First-principles data

Within r2SCAN, an In atom (bonded to 6 O; 3.36 Å from the defect) at interstitial H (charge -1; as H on metal; nearest metals Zn at 1.6 Å, In at 1.8 Å, In at 3.4 Å, In at 3.4 Å and Zn at 3.4 Å) in amorphous InGaZnO4 (cooled at 3 K/ps) (remark: such values missed their lab check, which had only other elements; a learned potential made the glass; usually not the lowest form at this charge; includes a lasting rearrangement of the glass; the sign means little, as η is near 1) is found to have a ¹¹⁵In C_Q of -209 MHz and an electric field gradient asymmetry parameter of 0.92.